When InPt2La2 (No. 127) is calculated with r2SCAN, the Fermi speed is 4.55 10⁵ m/s.

We ran r2SCAN+rVV10 on Ca4LiB3N6 (No. 229) and found that its theoretical energy band gap is 2.70 eV.